Computed values

KRbTiBrCl5 (Imm2) by HSE06 (remark: doubtful: the cell and its end members may not have kept one structure) -> enthalpy of mixing ΔH_mix from the I4mm end members Rb2TiBrCl5 and K2TiBrCl5 0.857 meV/atom